* InGaZnO4 (space group R3m) doped with 1.4×10²¹ cm⁻³ Br on 2.78% of the O sites, Ga and Zn in separate layers, periodic neutral dopants, site beside 1 Ga and 3 Zn, undoped r2SCAN lattice, site symmetry m, no SOC: LAK on r²SCAN geometries (remark: the same calculation in HSE06 missed its lab check) theoretical Eg(charged) − Eg(neutral) for the undoped host with as many extra electrons in jellium 0.017 eV, optical gap widening in a charged cell of the undoped host with as many extra electrons and a uniform positive background 1.343 eV, electron optical effective mass (undoped host, same electron concentration, jellium background) 0.465 m₀, bare free-carrier plasmon energy of the impurity-free host with the same number of added electrons in jellium 2.01 eV
* InAlP2 (P-4m2) with Be on 6.25% of the Al sites (6.8×10²⁰ cm⁻³), ordered alloy, periodic array of neutral dopants, at the undoped r2SCAN lattice, no spin-orbit coupling: TASK on r²SCAN geometries (remark: the same calculation in HSE06 missed its lab check; the band edge that is followed isn't the host's outermost in this method) theoretical change in Eg on adding as many holes to the undoped host in jellium 0.032 eV
* MgZnO2 (Pmc21) with In on 6.25% of the Mg sites (1.3×10²¹ cm⁻³), ordered alloy, periodic array of neutral dopants, at the undoped r2SCAN lattice, no spin-orbit coupling: TASK on r²SCAN geometries (remark: the same calculation in HSE06 missed its lab check) theoretical Eg(charged) − Eg(neutral) for the undoped host with as many extra electrons in jellium -0.095 eV, optical gap widening in a charged cell of the undoped host with as many extra electrons and a uniform positive background 0.948 eV, electron optical effective mass (undoped host, same electron concentration, jellium background) 0.512 m₀, bare free-carrier plasmon energy of the impurity-free host with the same number of added electrons in jellium 1.89 eV
* InGaZnO4 (R3m) with Lu on 11.1% of the Zn sites (1.4×10²¹ cm⁻³), crystal with Ga and Zn in separate layers, periodic array of neutral dopants, at the undoped r2SCAN lattice, no spin-orbit coupling: HSE06 on r²SCAN geometries (remark: this method missed its lab check) theoretical Eg(charged) − Eg(neutral) for the undoped host with as many extra electrons in jellium -0.130 eV, optical gap widening in a charged cell of the undoped host with as many extra electrons and a uniform positive background 1.257 eV, electron optical effective mass (undoped host, same electron concentration, jellium background) 0.443 m₀, bare free-carrier plasmon energy of the impurity-free host with the same number of added electrons in jellium 2.06 eV
* MgZnO2 (Pmc21) with H on 3.12% of the O sites (1.3×10²¹ cm⁻³), ordered alloy, periodic array of neutral dopants, site beside 2 Mg and 2 Zn, at the undoped r2SCAN lattice, site symmetry m, no spin-orbit coupling: LAK on r²SCAN geometries (remark: the same calculation in HSE06 missed its lab check; another form is close in energy, and other methods may prefer it) theoretical Eg(charged) − Eg(neutral) for the undoped host with as many extra electrons in jellium -0.011 eV, optical gap widening in a charged cell of the undoped host with as many extra electrons and a uniform positive background 1.085 eV, electron optical effective mass (undoped host, same electron concentration, jellium background) 0.504 m₀, bare free-carrier plasmon energy of the impurity-free host with the same number of added electrons in jellium 1.90 eV
* Si-doped BP (F-43m, 6.25% of P sites substituted, 2.7×10²¹ cm⁻³), periodic dopants in charge state q = 0, undoped lattice parameters from r2SCAN, w/o SOC: LAK on r²SCAN geometries (remark: the same calculation in HSE06 missed its lab check) theoretical change in Eg on adding as many holes to the undoped host in jellium 0.041 eV, hole optical mass in the jellium-doped pure host at equal carrier density 0.450 m₀, unscreened plasma energy of the undoped host at the same hole concentration with a jellium background 2.86 eV
* substitutionally Te-doped InAlP2 (P-4m2, 6.25% of P sites, 1.4×10²¹ cm⁻³), periodically doped ordered alloy, neutral impurities, r2SCAN cell parameters from before doping, excluding SOC: r2SCAN (remark: the same calculation in HSE06 missed its lab check) theoretical Eg(charged) − Eg(neutral) for the undoped host with as many extra electrons in jellium -0.021 eV
* Si_B-doped cubic BN (F-43m) at 1.56% B-site occupancy (1.3×10^21 cm^-3), periodic dopants in charge state q = 0, undoped lattice parameters from r2SCAN, w/o SOC: r2SCAN (remark: the same calculation in HSE06 missed its lab check) theoretical Eg(charged) − Eg(neutral) for the undoped host with as many extra electrons in jellium -0.011 eV, electron optical effective mass (undoped host, same electron concentration, jellium background) 0.417 m₀, bare free-carrier plasmon energy of the impurity-free host with the same number of added electrons in jellium 2.10 eV
* ZnTe (F-43m) with N on 1.56% of the Te sites (2.8×10²⁰ cm⁻³), periodic array of neutral dopants, at the undoped r2SCAN+rVV10 lattice, no spin-orbit coupling: r2SCAN (remark: the same calculation in HSE06 missed its lab check) theoretical change in Eg on adding as many holes to the undoped host in jellium 0.005 eV, optical bandgap increase of the undoped host with as many holes in a homogeneous neutralizing background 0.203 eV, hole optical mass in the jellium-doped pure host at equal carrier density 0.510 m₀, unscreened plasma energy of the undoped host at the same hole concentration with a jellium background 0.867 eV
* cubic BN (F-43m) with S on 3.12% of the N sites (2.7×10²¹ cm⁻³), periodic array of neutral dopants, at the undoped r2SCAN lattice, no spin-orbit coupling: HSE06 on r²SCAN geometries (remark: this method missed its lab check) theoretical Eg(charged) − Eg(neutral) for the undoped host with as many extra electrons in jellium -0.117 eV, electron optical effective mass (undoped host, same electron concentration, jellium background) 0.420 m₀, bare free-carrier plasmon energy of the impurity-free host with the same number of added electrons in jellium 2.95 eV
* GaP (F-43m) with Zn on 1.56% of the Ga sites (3.9×10²⁰ cm⁻³), periodic array of neutral dopants, at the undoped r2SCAN lattice, no spin-orbit coupling: LAK on r²SCAN geometries (remark: the same calculation in HSE06 missed its lab check) theoretical change in Eg on adding as many holes to the undoped host in jellium 0.011 eV, hole optical mass in the jellium-doped pure host at equal carrier density 0.474 m₀, unscreened plasma energy of the undoped host at the same hole concentration with a jellium background 1.06 eV
* rutile GeO2 (P42/mnm) with H at 2.08% of the O positions and a dopant density of 1.5 × 10²¹ /cm³, periodic dopants in charge state q = 0, undoped lattice parameters from r2SCAN, w/o SOC: r2SCAN (remark: the same calculation in HSE06 missed its lab check) theoretical Eg(charged) − Eg(neutral) for the undoped host with as many extra electrons in jellium 0.002 eV, optical gap widening in a charged cell of the undoped host with as many extra electrons and a uniform positive background 1.526 eV, electron optical effective mass (undoped host, same electron concentration, jellium background) 0.491 m₀, bare free-carrier plasmon energy of the impurity-free host with the same number of added electrons in jellium 2.05 eV
* AlAs (space group F-43m) doped with 6.8×10²⁰ cm⁻³ Ge occupying 3.12% of the As sublattice, periodic dopants in charge state q = 0, undoped lattice parameters from r2SCAN, w/o SOC: LAK on r²SCAN geometries (remark: the same calculation in HSE06 missed its lab check) theoretical change in Eg on adding as many holes to the undoped host in jellium 0.021 eV, hole optical mass in the jellium-doped pure host at equal carrier density 0.571 m₀, unscreened plasma energy of the undoped host at the same hole concentration with a jellium background 1.28 eV